Calculated properties

At the rev-vdW-DF2 on r²SCAN+rVV10 geometries level, the reaction Si-O + NH3 → Si-NH2 + H-O of one molecule with one Si-O bond in amorphous SiOₓ with x = 1.5 (modelled as Si44O66) (at one 1.62 Å bond picked as typical, with the attacked Si bonded to 3 O and 1 Si, and the leaving O to 2 Si at an angle of 150° to the bond) (remark: the same calculation in r2SCAN+rVV10 missed its lab check on reaction energies; the glass is a bond-switching model; other bonds change too) shows a reaction energy (from the free gas and the empty glass, negative if favourable) of 0.99 eV.
According to HSE06 ΔSCF on r²SCAN+rVV10 geometries, a surface F atom (bonded to Hf; accepting an H bond from N; 1.6 Å below the adsorbate-free surface's top heavy atom) beside intact adsorbed NH3 on amorphous HfO2 bearing 6.7 fluorine atoms per square nanometer (coverage 0.84 per nm²) (remark: its lab check passed, but had no case like this; one small patch, and a learned potential made the glass; the surface is metastable, as it has a lower form; a bond of the surface opens) has a core-level F 1s binding energy (from the vacuum level of the adsorbate-free surface, calibrated to one measured line) of 690.52 eV.
At the r2SCAN level, an In atom (neighbours O at 2.03, 2.07, 2.14, 2.21 and 2.28 Å; nearest metal In at 3.08 Å; 2.16 Å from the defect) at an O vacancy (charge +2; the missing O was bonded to 4 In; nearest metals In at 2.1 Å, In at 2.2 Å, In at 2.5 Å, In at 2.6 Å and Zn at 3.4 Å) in amorphous In-Ga-Zn oxide (In:Ga:Zn = 10:1:1) (remark: not checked against measurements; a learned potential made the glass; without the cell's charged background, about 0.2 eV higher per unit of positive charge; with the core hole its sign may differ) shows an initial-state In 1s binding-energy shift (relative to its element's mean in the defect-free film) of 0.39 eV and an initial-state In 1s binding-energy shift (relative to the same atom without the defect) of 0.33 eV.
According to ωB97M-V//ωB97X-D3(BJ), the reactant complex of the gas-phase ligand exchange RuF5 + Al(CH3)2Cl → RuClF4 + Al(CH3)2F (quartet) (remark: not checked against measurements) has an enthalpy at 298 K relative to the separated reactants of -169.0 kJ/mol.
According to B3LYP-D4/C-PCM, the aqueous cleavage of the Si-N bond of Si(SiH3)3-NHSiH3 (a cluster model of silicon-rich nitride) by water (helped by H3PO4) (3 further explicit waters, etchant at 1 mol/L, direct path with no adduct) (remark: this method missed its lab check; ωB97M-V's Si-N barriers are far below those from measured etch rates) has a Gibbs energy rise at 25 °C (between the two points that set ωB97M-V's barrier) of 53.9 kJ/mol.
At the r²SCAN on r²SCAN+rVV10 geometries level, an F atom (bonded to Hf; accepting an H bond from O; one of 2 alike) of intact adsorbed HfF4 on amorphous Si2N2O slab with 1.7 NH2/nm², 3.4 OH/nm² and 3.4 NH/nm² on its surface (coverage 0.85 per nm²) (remark: one small patch, and a learned potential made the glass; the surface is metastable, as it has a lower form) shows a Bader charge of F (ground state) of -0.75 e, a Bader charge of F (with the core hole, counting its charge) of 0.02 e and an adsorbate's gain of Bader electrons with the core hole (which overstates the charge transfer) of 0.11.
At the PBEsol on rescaled r²SCAN geometries level, cleavage fracture on a (0001) plane decorated with Zn_Ru substitutional defects in Ru (P63/mmc) (3.95 Zn per nm² or 1 per 4 primitive cells of the plane, neutral cell, cut between atomic planes 2.13 Å apart) (remark: the same calculation in r2SCAN missed its lab check; may be of another magnetic state) shows a change in the relaxed work of separation per Zn atom (its segregation energy from the crystal to the new surface, negative if it embrittles) of -1.35 eV and a relative change in the relaxed work of separation (from the pure crystal's) of -14.1 %.
According to transition-state theory on HSE06-D3(BJ)//r²SCAN+rVV10 with a CCSD(T) cluster correction, the etch step (*O)SiF3 + HCl(g) → *OH + SiClF3(g) (HCl breaking the last Si-O back bond; once the site has reacted with 3 HF) on dehydroxylated α-quartz SiO2(0001) with siloxane bridges (1.44 nm² cell) (remark: r2SCAN+rVV10 missed its lab check on barriers) has a log10 of the rate of crossing the barrier in s⁻¹ (from the gas at 1 Torr, per free site, 25 °C) of -21.6, a log10 of the rate of crossing the barrier in s⁻¹ (from the gas at 1 Torr, per free site, 250 °C) of -11.4, a log10 of the rate of crossing the barrier in s⁻¹ (from the gas at 1 Torr, per free site, 600 °C) of -5.9, a log10 of the rate constant of crossing the barrier in s⁻¹ (from the adsorbed state, 25 °C) of -16.0 and a log10 of the rate constant of crossing the barrier in s⁻¹ (from the adsorbed state, 250 °C) of -4.5.
At the ωB97M-V//ωB97X-D3(BJ) level, the gas-phase dissociation LaCl2(NEt2)⁺ → LaCl(NEt2) + Cl⁺ (remark: not checked against measurements) shows a dissociation energy at 0 K of 11.05 eV.
According to LAK on r²SCAN geometries, an O atom (bonded to 4 In; 3.53 Å from the defect) at interstitial H (charge +1; as a hydroxyl; nearest metals In at 2.7 Å, In at 2.7 Å, In at 2.8 Å, In at 2.9 Å and In at 3.0 Å) in amorphous InGaO_x (In/Ga = 3/1) (remark: such values missed their lab check; a learned potential made the glass; includes a lasting rearrangement of the glass) has a quadrupole coupling C_Q of ¹⁷O of -1.30 MHz.
According to RPBE//rev-vdW-DF2, the reaction Si2H6* → SiH3SiH2* + H* on Si-terminated CoSi2(111) precovered with 2.7 Me-amd per nm² (1.49 nm² cell, Me-amd: N,N'-dimethylacetamidinate) (remark: the layer rearranges into a lower form than its reference; the layer rearranges into a higher form than its reference, and a lower one may exist; the layer has a lower arrangement that the search missed) has a reverse activation barrier from the separately adsorbed products of 0.83 eV.
According to TASK, an O vacancy plus N close to the interface between amorphous Al2O3 and β-phase Ga2O3(-201) (1.1 Å into the amorphous Al2O3 from interface 1) (remark: one site in one model; the same calculation in HSE06 missed its lab check) has a transition level above valence band of β-Ga2O3 (0/-1) of 2.36 eV.
According to HSE06 on r²SCAN geometries, an O atom (bonded to 4 In; 3.94 Å from the defect) at interstitial H (charge -1; as a hydroxyl; nearest metals In at 2.6 Å, In at 2.6 Å, Zn at 2.8 Å, In at 2.9 Å and Zn at 3.1 Å) in amorphous 2:1:2 indium-gallium-zinc oxide (remark: such values missed their lab check; a learned potential made the glass; it may ionize in a larger cell; metals trap two of the electrons, and in HSE06 such forms are almost never as stable as charge +1) has a quadrupole coupling C_Q of ¹⁷O of -2.59 MHz.
At the r²SCAN ΔSCF level, carbon replacing silicon adjacent to hafnium replacing silicon (CSi–HfSi) in β-Si3N4 (charge 0, atom: C with 3 N at 1.35 to 1.40 Å, part of the defect) (remark: such values missed their lab check) shows an initial-state part of the C 1s shift (relative to C on Si's site at charge 0) of -0.42 eV.
At the r2SCAN level, an O atom (bonded to 4 Zn; 3.17 Å from the defect) at interstitial H (charge +1; as a hydroxyl; nearest metals Zn at 2.4 Å, Zn at 2.4 Å, Zn at 2.5 Å, Zn at 2.8 Å and Zn at 2.8 Å) in amorphous InZnO_x (In/Zn = 1/5) (remark: not checked against measurements; a learned potential made the glass; without the cell's charged background, about 0.2 eV higher per unit of positive charge; with the core hole its sign may differ) shows an initial-state O 1s binding-energy shift (relative to its element's mean in the defect-free film) of 0.24 eV and an initial-state O 1s binding-energy shift (relative to the same atom without the defect) of 0.02 eV.
According to transition-state theory with Eckart tunneling on ωB97M-V//ωB97X-D3(BJ), the gas-phase ligand exchange HfHI3 + SiH4 → HfH2I2 + SiH3I (remark: not checked against measurements) has a log10 of the rate constant in cm³ molecule⁻¹ s⁻¹ (100 °C, high-pressure limit) of -26.9, a log10 of the rate constant in cm³ molecule⁻¹ s⁻¹ (200 °C, high-pressure limit) of -24.1, a log10 of the rate constant in cm³ molecule⁻¹ s⁻¹ (300 °C, high-pressure limit) of -22.3 and a log10 of the rate constant in cm³ molecule⁻¹ s⁻¹ (400 °C, high-pressure limit) of -21.0.
At the r²SCAN-D4//ωB97X-D3(BJ) level, the gas-phase protolysis Ta(N(CH3)2)5 + CH3OH → Ta(N(CH3)2)4(CH3O) + HN(CH3)2 (remark: the same calculation in ωB97M-V missed its lab check on activation energies) shows an activation enthalpy at 298 K (from separated reactants, singlet path) of -26.6 kJ/mol.
According to HSE06 on r²SCAN geometries, Fd-3m diamond containing 1.4×10²¹ cm⁻³ of substitutional As (0.781% of all C sites) (periodic array of neutral dopants, at the undoped r2SCAN lattice, no spin-orbit coupling) (remark: not checked against measurements) has a Fermi level above the conduction band edge (undoped host with as many electrons in jellium) of 0.287 eV.
According to PBE0-D3(BJ)/SMD//B3LYP-D4, the aqueous reaction CH3C(O)OOH + H12OSi6 (SMILES O[SiH]1[SiH2][SiH2][SiH2][SiH2][SiH2]1) → CH3COOH + H12O2Si6 (SMILES O[SiH]1O[SiH2][SiH2][SiH2][SiH2][SiH2]1) (undissociated molecules at 1 mol/L in pure water, no explicit solvent) (remark: checked against only a few measurements) has a Gibbs energy of reaction at 25 °C of -489.3 kJ/mol.
According to r²SCAN on HSE06 geometries, niobium replacing tin adjacent to a missing tin atom (NbSn–VSn) in cassiterite (SnO2) (charge -2, spin 1/2, about C1 symmetry, nucleus: O with 2 Sn at 2.06 to 2.10 Å, with the most spin) has a quadrupole coupling eQVzz/h of ¹⁷O of -12.8 MHz and a net spin on the atom (in its Voronoi cell) of 0.841 electrons.
At the r2SCAN level, the V_Si–P complex in Mo3Si (Pm-3n) (remark: not checked against measurements) shows a log10 of the vacancies per host atom needed to trap half of the P (100 °C) of -115.6, a log10 of the vacancies per host atom needed to trap half of the P (400 °C) of -64.0 and a log10 of the vacancies per host atom needed to trap half of the P (800 °C) of -40.0.
At the LAK on r²SCAN geometries level, a metal with a share of the trapped electrons at an O vacancy holding one H (charge -1; with two electrons trapped on metals) in amorphous Ga-Zn oxide (Ga:Zn = 5:1) (remark: such values missed their lab check; a learned potential made the glass; some sites include a lasting rearrangement of the glass) shows a size of the quadrupole coupling C_Q of ⁷¹Ga (mean over the 5 sites where it's bonded to 4 O) of 21.3 MHz.
According to PBEsol on rescaled r²SCAN geometries, a free-standing 0.79 nm thick (001) film of W2N (I41/amd) (12 atomic layers, both faces W-terminated and cut 0.14 Å above the next N layer) (remark: this method missed its lab check on elements' work functions) has a work function of 3.96 eV.
According to RPBE//rev-vdW-DF2, the reaction Si2Cl6* → 2 SiCl3* on Co/Si-terminated CoSi(100) precovered with 1.9 (Cp) per nm² (1.56 nm² cell) (remark: the barrier may be far too high, as the path may not begin at the reactant's lowest pose; the reactant is unbound in this method, so this means little) has an activation barrier from the adsorbed reactant of 2.09 eV.
At the r2SCAN level, N_Si at the C core of the vacancy-type Frank partial in SiC (P63mc) (4H polytype, Burgers vector 1/4[0001], line along ⟨11-20⟩, fault plane (0001), lowest core structure found, one defect per 12.3 Å of line) shows a distance from N to its nearest atom (in the bulk, charge +1) of 1.67 Å and a Löwdin charge of N (in the bulk, charge +1) of 0.05 e.
According to rev-vdW-DF2, the reaction CHC(CF3)O* + O* → CC(CF3)O* + OH* on the Rh(100) surface has a C-H distance in the transition state (breaking bond) of 1.38 Å, a H-O distance in the transition state (forming bond) of 1.22 Å, a magnitude of the transition state's imaginary frequency (rigid slab) of 1401 cm-1, a net Bader charge on the adsorbate in the transition state of -1.30 e and a zero-point correction to the forward barrier of -0.12 eV.
According to RPBE//rev-vdW-DF2, the reaction Al(N(CH3)2)2Cl* → Al(N(CH3)2)Cl* + N(CH3)2* on Al-terminated Ni2Al3(10-11) (remark: this method puts whole depositions too far uphill) has a reaction energy (each species adsorbed separately) of -0.03 eV.
According to rev-vdW-DF2, an ordered monolayer of the thiol C11H24S (R-SH → RS* + ½ H2, R = undecyl) on bare Ni(111) substrate (remark: this kind of calculation missed its lab check) has a packing density with the lowest energy per molecule (out of 3.85, 4.81 and 5.5) of 4.81 molecules/nm².
At the r2SCAN level, cleavage fracture on a (111) plane decorated with Ru_Ir substitutional defects in Ir (Fm-3m) (3.91 Ru per nm² or 1 per 4 primitive cells of the plane, neutral cell, cut between atomic planes 2.22 Å apart) (remark: not checked against measurements; may be of another magnetic state) shows a relaxed work of separation (both faces together) of 5.20 J/m².
According to LAK on r²SCAN geometries, an O atom (bonded to 1 In, 1 Ga and 1 Zn at 1.81 to 2.13 Å) in amorphous 2:3:1 indium-gallium-zinc oxide (defect-free, quenched sample 7) (remark: such values missed their lab check; a learned potential made the glass) has a quadrupole coupling C_Q of ¹⁷O of 5.04 MHz.
According to RPBE, an O interstitial at the coincidence-lattice interface between tetragonal-phase MoSi2(110) and Ru(0001) (one solute atom per 1.24 nm², matched at 7:19 surface cells, rotated by 4.2°, Ru strained by 1.6% and 1.3%) (remark: the same calculation in r2SCAN missed its lab check; an idealized interface, with no sites tried inside the Ru; the conductor would break within itself first) has a Rice-Wang change in the work of separation per solute atom (negative if embrittling) (solute on the Ru fracture surface) of -2.58 eV.
At the r²SCAN on HSE06 geometries level, boron replacing gallium adjacent to fluorine replacing nitrogen (BGa–FN) in wurtzite GaN (P63mc) (charge +1, spin 1/2, about C1 symmetry, nucleus: N with 4 Ga at 1.93 to 1.96 Å, 1.96 Å from the atom with the most spin) (remark: this charge is never the stable one; in a test radical the isotropic part was over 25% off the all-electron value) shows an isotropic ¹⁴N hyperfine coupling a of 41.4 MHz and an axial ¹⁴N hyperfine coupling b (A∥ = a + 2b) of 3.21 MHz.